Formula; Symmetry; experiment; Method; Result
Cu3Mg2TaO6; C2/m; -; DFT (r2SCAN); "density 6.07 g/cm³; energy above competing phases 24 meV/atom; cohesive energy 5.45 eV/atom"
CrWO5; P4/n; -; r2SCAN+U; "density 5.91 g/cm³; energy above competing phases 132 meV/atom"
Ba4Pt; Cmmm; -; r2SCAN+rVV10; "density 4.71 g/cm³; energy above competing phases -4 meV/atom; cohesive energy 3.44 eV/atom; states at Fermi level 0.65 per eV per atom"
Al4V2O11; P321; -; r2SCAN+D4; "density 3.47 g/cm³; energy above competing phases 99 meV/atom"
PbSnO3; P63mc; PbSnO3 (phase not stated): density = 8.1 g/cm³; DFT (r2SCAN); "density 6.91 g/cm³; energy above competing phases 202 meV/atom; cohesive energy 4.36 eV/atom"
Mn2FeAg2; P4/nmm; -; DFT (r2SCAN); "density 8.38 g/cm³; energy above competing phases 90 meV/atom; cohesive energy 3.30 eV/atom; states at Fermi level 0.47 per eV per atom"
Hf4C3N; Pm-3m; -; DFT (r2SCAN); "density 12.94 g/cm³; energy above competing phases 2 meV/atom; cohesive energy 8.03 eV/atom; states at Fermi level 0.16 per eV per atom"
FeOsSi4; Cmce; -; DFT (r2SCAN); "density 7.52 g/cm³; energy above competing phases 18 meV/atom; cohesive energy 5.61 eV/atom"
K2SrTe; I4/mmm; -; r2SCAN+rVV10; "density 2.16 g/cm³; energy above competing phases 56 meV/atom; cohesive energy 2.54 eV/atom; states at Fermi level 0.41 per eV per atom"
Cu6Mn13Ga5Te24; C222; -; r2SCAN+rVV10; "density 5.41 g/cm³; energy above competing phases 31 meV/atom; cohesive energy 3.44 eV/atom; states at Fermi level 0.12 per eV per atom"
BiSiS3; R-3; -; optB86b-vdW; "density 4.56 g/cm³; energy above competing phases 30 meV/atom"
SrLa3Te4; Pm-3m; -; DFT (r2SCAN); "density 6.05 g/cm³; energy above competing phases 23 meV/atom; cohesive energy 4.70 eV/atom; states at Fermi level 0.54 per eV per atom"
Na6Fe3(PO4)4; P-1; -; r2SCAN+U; density 3.47 g/cm³
SrRhAl3Si3; Pmm2; -; DFT (r2SCAN); "density 4.09 g/cm³; energy above competing phases 33 meV/atom; cohesive energy 4.50 eV/atom; states at Fermi level 0.27 per eV per atom"
YNbN2; I41/amd; -; DFT (r2SCAN); "density 7.05 g/cm³; energy above competing phases 184 meV/atom; cohesive energy 6.50 eV/atom; states at Fermi level 0.34 per eV per atom"
Na3CaSi8; P-4m2; -; DFT (r2SCAN); "density 2.33 g/cm³; energy above competing phases 151 meV/atom; cohesive energy 3.55 eV/atom; states at Fermi level 0.33 per eV per atom"
CuFe2PtO4; R-3m; -; r2SCAN+U; "density 7.84 g/cm³; energy above competing phases 86 meV/atom; states at Fermi level 0.05 per eV per atom"
Hg3BeS4; I-42m; -; DFT (r2SCAN); "density 6.85 g/cm³; energy above competing phases 51 meV/atom; cohesive energy 2.55 eV/atom"
Os11IrSi12; P4/mmm; -; DFT (r2SCAN); "density 14.29 g/cm³; energy above competing phases 56 meV/atom; cohesive energy 6.70 eV/atom; states at Fermi level 0.13 per eV per atom"
VMnFe6; P4/mmm; -; DFT (r2SCAN); "density 7.54 g/cm³; energy above competing phases 70 meV/atom; cohesive energy 4.49 eV/atom; states at Fermi level 0.68 per eV per atom"
Cs7O2I3; Cmmm; -; r2SCAN+rVV10; "density 4.60 g/cm³; energy above competing phases 47 meV/atom; cohesive energy 2.79 eV/atom"
Hf2TaN3; P63/mmc; -; DFT (r2SCAN); "density 14.31 g/cm³; energy above competing phases 105 meV/atom; cohesive energy 7.47 eV/atom; states at Fermi level 0.19 per eV per atom"
BaSrHgGe; P4/nmm; -; DFT (r2SCAN); "density 6.50 g/cm³; energy above competing phases 8 meV/atom; cohesive energy 2.69 eV/atom"
MnMoO4; I41/a; MnMoO4 (α, C2/m): density = 4.02 g/cm³; r2SCAN+U; "density 5.19 g/cm³; energy above competing phases 38 meV/atom"